a Si dangling bond (backed by three C) near the interface of SiO2 on 4H-SiC(1-100), 0.3 Å into the 4H-SiC from interface 2, total charge 0, reaction: Si• + H2 → Si-H + H
functional: RPBE
remark: one path at one site in one model; a doubtful saddle; no saddle lies above both ends; the same calculation in HSE06 missed its lab check
energy of the transition state relative to the neutral dangling bond alone and H2 in the gas: 1.33 eV

titanium trialuminide (space group I4/mmm, tetragonal), vacancy-assisted Ta migration, substitutional on the Al site, paired with V_Al
functional: DFT (r2SCAN)
remark: not checked against measurements; a lower, disordered structure isn't counted; the host rearranges differently round the pair and the lone vacancy
solute-vacancy binding energy (positive if they attract): 0.36 eV

reaction Rh(acac)3* → Rh(CH3C(O)CC(CH3)O)(acac)2* + H* on Al/Rh-terminated RhAl(110), acac: acetylacetonate
functional: r2SCAN+rVV10//rev-vdW-DF2
remark: this method puts whole depositions too far uphill; the surface itself rearranges; close to its periodic image, so may depend on the cell's size
reaction energy (each species adsorbed separately): -2.47 eV

Al–Ti co-doped polar o-phase HfO$_2$ (Pca2_1) with Al on 12.5% and Ti on 6.25% of cation sites, compensated by vacancies on 3.12% of O sites, fully relaxed, single Hf$_{26}$Al$_4$Ti$_2$O$_{62}$ SQS
functional: DFT (r2SCAN)
remark: not checked against measurements; the polar phase is strongly distorted; uncertain, as one strain is very soft
Hill bulk modulus: 158 GPa
Hill shear modulus: 68 GPa

elementary step AlHI$_2$* → AlI$_2$* + H* at the Al/Sc-terminated (111) surface of Al$_3$Sc
functional: rev-vdW-DF2
Al-H distance in the transition state (breaking bond): 2.10 Å
magnitude of the transition state's imaginary frequency (rigid slab): 411 cm-1
net Bader charge on the adsorbate in the transition state: -1.25 e
zero-point correction to the forward barrier: -0.07 eV

amorphous InGaZnO4 of low density (5.24 g/cm³), 24 Ga atoms, defect-free, quenched sample 6
functional: HSE06 on r2SCAN geometries
remark: such values missed their lab check; a learned potential made the glass
mean size of the quadrupole coupling C_Q of ⁷¹Ga (over all): 16.4 MHz
mean size of the quadrupole coupling C_Q of ⁷¹Ga (over the 21 bonded to 4 O): 17.0 MHz
mean size of the quadrupole coupling C_Q of ⁷¹Ga (over the 3 bonded to 5 O): 12.1 MHz

diamond cubic silicon, Nb at a substitutional site, charge 0, spin 1/2, about D2d symmetry, nucleus: Si with 4 Si at 2.34 to 2.36 Å, 3.88 Å from the atom with the most spin, mean of 8 alike
functional: hybrid DFT (HSE06)
remark: the isotropic part lacks core polarization
isotropic ²⁹Si hyperfine coupling a: -25.8 MHz
axial ²⁹Si hyperfine coupling b (A∥ = a + 2b): -1.15 MHz

GeH(PH$_3$)⁺ + H + 2e⁻ channel in electron ionization of gaseous GeH$_2$(PH$_3$)
functional: r2SCAN-D4//ωB97X-D3(BJ)
remark: not checked against measurements
thermochemical threshold energy at 0 K: 9.81 eV

H_i in a-In-W-O (In:W = 14:1), structure 1, 156 atoms per cell
functional: DD-PBE0
remark: a learned potential made the glass; the activation energy is too high, to judge by measurements
long-range migration barrier from the deepest site (charge +1): 1.52 eV

bare Ru(0001), full inhibitor layer of pentanenitrile (bound by BuCN → C5H8N* + ½ H2), 1.57 nm² cell, 2.5 molecules per nm²
functional: r2SCAN+rVV10
work function: 3.71 eV

carbon (space group Fd$\bar{3}$m, cubic), uniaxial tension along [100] superimposed on a constant hydrostatic pressure of 4 GPa, other stress components relaxed, stress and strain relative to the hydrostatic state
functional: DFT (r2SCAN)
stiffness of the softest long-wavelength acoustic wave (at 20% tensile strain): 199.7 GPa
stiffness of the softest long-wavelength acoustic wave (at 27.5% tensile strain): 68.6 GPa
stiffness of the softest long-wavelength acoustic wave (at 30% tensile strain): 29.4 GPa

H atom transfer from adsorbed SiHCl$_3$ to the Si-terminated Mo$_5$Si$_3$(110) surface, leaving SiCl$_3$*
functional: harmonic transition-state theory on rev-vdW-DF2
remark: this method missed its lab check on barriers; the saddle is mainly another motion than the bond's breaking
log10 of the forward rate constant in s⁻¹ (200 °C): 11.5
log10 of the forward rate constant in s⁻¹ (300 °C): 11.7
log10 of the forward rate constant in s⁻¹ (400 °C): 11.7
log10 of the backward rate constant in s⁻¹ (300 °C, per site at unit coverages): 1.2
log10 of the reaction probability per collision from the gas (300 °C): -1.1

tetragonal barium titanate, As interstitial defect, chemical potentials referenced to the elemental phases
functional: hybrid DFT (HSE06)
remark: the perfect host is probably unstable at 0 K; a lower state may be missing; an unsure finite-size correction; not checked against measurements
formation energy with Fermi level at valence band top (charge +5): -4.17 eV

gas-phase reaction [B(NEt2)3]2 → 2 B(NEt2)3
functional: ωB97M(2)//PBE0-D3(BJ)
remark: not checked against measurements; the dimer is a loose pair
dissociation enthalpy at 298 K: 28.1 kJ/mol

gas-phase reaction SiH3N(CH3)2 → SiHN(CH3)2 + H2
functional: RPBE//PBE0-D3(BJ)
remark: the same calculation in ωB97M-V missed its lab check on main-group barriers
activation enthalpy at 298 K (one step): 224.2 kJ/mol

Si$_{0.5}$Ge$_{0.5}$(100)-(2×1) surface, each dimer atom capped by one F, etch step (*Si)SiF3 → *SiF + SiF2(g) (SiF2 leaving; once the site has reacted with 2 F2), starting bonds around one Si of the site, in Å: r(Si–F) = 1.56, 1.59 and 1.60, r(Si–Si) = 2.34, lateral cell area 1.22 nm²
functional: r2SCAN+rVV10
remark: one random arrangement of the alloy
zero-point correction to the reaction energy (to the separated products): -0.09 eV

the reaction CH2CC* → CHCC* + H* on Mo(110)
functional: rev-vdW-DF2
C-H distance in the transition state (breaking bond): 1.44 Å
magnitude of the transition state's imaginary frequency (rigid slab): 947 cm-1
net Bader charge on the adsorbate in the transition state: -1.73 e
zero-point correction to the forward barrier: -0.16 eV

amorphous Ga-Zn-O with Ga:Zn = 1:5, 60 Zn atoms, melt-quench model no. 2, without defects
functional: DFT (r2SCAN)
remark: not checked against measurements; a learned potential made the glass
mean initial-state Zn 1s binding-energy shift (of the 4 bonded to 3 O, relative to the mean of all): 0.89 eV
mean initial-state Zn 1s binding-energy shift (of the 50 bonded to 4 O, relative to the mean of all): -0.05 eV
mean initial-state Zn 1s binding-energy shift (of the 6 bonded to 5 O, relative to the mean of all): -0.16 eV

the reaction C2H5* + O* → C2H4* + OH* on Pt(111)
functional: rev-vdW-DF2
remark: not checked against measurements
reaction energy (each species adsorbed separately): -0.26 eV

the gas-phase dissociative electron attachment e⁻ + MoCl4I → MoCl4⁻ + I
functional: CCSD(T)//ωB97X-D3(BJ)
remark: not checked against measurements; a large triples correction
thermochemical threshold energy at 0 K: -2.19 eV

Sr2Cu6P5 (space group I4/mmm), r2SCAN structure
functional: DFT (r2SCAN)
mean Fermi velocity: 5.78 ×10⁵ m/s

supported In cluster of 2 atoms on α-SiO$_2$(101) (cristobalite) with 4.9 single SiOH/nm², most stable structure located, not reacted with the substrate
functional: rev-vdW-DF2
remark: the same calculation in r2SCAN+rVV10 missed its lab check
binding energy per atom against isolated adatoms (positive if bound): 0.37 eV
energy to detach one atom as an isolated adatom: 0.74 eV
binding energy per atom against free atoms (positive if bound): 0.98 eV

gaseous GaCl2(NEtMe), name: dichloro(ethylmethylamido)gallium
functional: r2SCAN-D4//ωB97X-D3(BJ)
remark: not checked against measurements
adiabatic ionization energy: 8.04 eV
adiabatic electron affinity: 1.32 eV
anion vertical detachment energy: 2.29 eV

amorphous Si2N2O with 1.7 NH2, 3.4 OH and 3.4 NH per nm², reaction NH2* + aniline → NHPh* + NH3, 1.18 nm² cell
functional: rev-vdW-DF2//r2SCAN+rVV10
remark: r2SCAN+rVV10 missed its lab check on barriers; a lower path may exist; its edge-sharing tetrahedra may be unusually reactive; one patch of a glass that a learned potential made; the slab has a lower form
activation barrier (from the adsorbed state): 1.57 eV
transition-state energy (relative to the separated reactants): 0.82 eV

Cl atom transfer from adsorbed Si$_2$Cl$_6$ to the Si-terminated CoSi$_2$(111) surface, leaving SiCl$_2$SiCl$_3$*
functional: harmonic transition-state theory on RPBE//rev-vdW-DF2
remark: the reactant is unbound in this method, so this means little
log10 of the forward rate constant in s⁻¹ (200 °C): -1.6
log10 of the forward rate constant in s⁻¹ (300 °C): 0.9
log10 of the forward rate constant in s⁻¹ (400 °C): 2.6

3C-SiC (space group F-43m), Mg on C's site, charge +4, Mg relaxed off the site, like an interstitial beside a vacancy, no free-carrier scattering
functional: PBEsol (partly with r2SCAN force constants) + T-matrix and Boltzmann transport
remark: the same calculation in r2SCAN missed its lab check on dopants that give free carriers; the defect's scattering is probably a little low; may not be converged in the phonon mesh; from a small supercell, whose images affect the defect strongly
threshold defect concentration (lowering the lattice thermal conductivity at 300 K by 10%): 1.6e+18 cm⁻³
threshold defect concentration (lowering the lattice thermal conductivity at 300 K by 50%): 3.5e+19 cm⁻³

gaseous BF3(thf), thf: tetrahydrofuran
functional: PBE0-D3(BJ)
dipole moment: 6.50 D
HOMO energy: -9.28 eV
computed HOMO-LUMO gap: 8.80 eV
zero-point energy: 348.4 kJ/mol
standard entropy at 298 K: 388 J/(mol K)
harmonic wavenumber of the strongest infrared band: 1293 cm-1

reaction Br2* → 2 Br* on Mo/Si-terminated tetragonal MoSi2(110)
functional: optB88-vdW//rev-vdW-DF2
remark: the same calculation in rev-vdW-DF2 missed its lab check; no saddle, as the path falls straight to the products; a reactant or product has no intact minimum
energy of the proposed path's top relative to the gas-phase reactant: -3.48 eV

bixbyite In2O3 (space group Ia-3), F on O's site next to a vacancy of In, charge -1, spin 1/2, on the In site with 6 O at a mean 2.19 Å, about C1 symmetry, nucleus: In with 6 O at 2.05 to 2.28 Å, 2.28 Å from the atom with the most spin
functional: PBEsol on HSE06 geometries
remark: this charge is never the stable one; the isotropic part lacks core polarization
isotropic ¹¹⁵In hyperfine coupling a: -70.4 MHz
axial ¹¹⁵In hyperfine coupling b (A∥ = a + 2b): -1.96 MHz

Fe-doped, O-deficient tetragonal HfO$_2$ (P42/nmc) with Fe on 6.25% of cation sites and compensating vacancies on 1.56% of O sites, fully relaxed, single Hf$_{30}$Fe$_2$O$_{63}$ SQS
functional: DFT-LDA
remark: not checked against measurements; the tetragonal cell is distorted, and is tetragonal only on average
shortest edge of the pseudocubic cell: 5.011 Å
middle edge of the pseudocubic cell: 5.029 Å
longest edge of the pseudocubic cell: 5.107 Å

tungsten disilicide (space group I4/mmm, tetragonal), C11b phase, tensile loading in the [100] direction with the other stresses relaxed, hydrostatic pressure fixed at 4 GPa, stress and strain measured from the hydrostatically loaded state
functional: DFT (r2SCAN)
strain enthalpy (at 1% tensile strain): 1.8 meV/atom
strain enthalpy (at 2.5% tensile strain): 10.7 meV/atom
strain enthalpy (at 5% tensile strain): 40.7 meV/atom
strain enthalpy (at 7.5% tensile strain): 86.9 meV/atom
strain enthalpy (at 10% tensile strain): 146.7 meV/atom
strain enthalpy (at 12.5% tensile strain): 218.1 meV/atom

gas-phase reaction Al(iPr-amd)(CH3)2 → Al(CH3CH(CH2)NC(CH3)NCH(CH3)CH3)(CH3) + CH4, iPr-amd: N,N'-diisopropylacetamidinate
functional: RPBE//PBE0-D3(BJ)
remark: the same calculation in ωB97M-V missed its lab check on main-group barriers
activation enthalpy at 298 K (one step): 260.1 kJ/mol